Within r²SCAN+U, Ni(BF₄)F(100) (C2/c) (F termination above NiBF₃, from the bulk band edges) is found to have an IP of 8.46 eV.